Na2BePbP2 in P3m1, -1% biaxial strain in the (0001) plane | B1WC | calculated band-gap energy 0.94 eV
LaLu2TaO7 in Cmcm, +0.75% biaxial strain in the (001) plane | r²SCAN0 | calculated band-gap energy 6.20 eV
TaMoRh₂ in P4/mmm, #123 | TASK | calculated band-gap energy 0.00 eV
PbBi₂O₆ in P3̄1m, #162 | rMS-RPBEl | calculated band-gap energy 0.76 eV; vs measured: optical gap 1.92 eV (PbSb2O6 type, diffuse reflectance)
Cu₂IrAl₃ in P4/mmm, #123 | HSE06 hybrid DFT | calculated band-gap energy 0.00 eV
Cs₆OS₂ in P3̄m1, #164, under 0.5 GPa pressure | DD-r²SCANH | calculated band-gap energy 3.94 eV
CS2 in Cmce | evGW@r²SCAN | calculated band-gap energy 6.94 eV
nickel trialuminide in Pmmm, #47, (001)-plane biaxial strain: +0.8% | WC | calculated band-gap energy 0.00 eV; vs measured: unstrained NiAl3 (Pnma): band gap 0 eV (metallic, no gap)